Computed values

We ran r2SCAN on AlVTa2O8 in I-4 and found that its net magnetic moment is 0.17 μB/atom.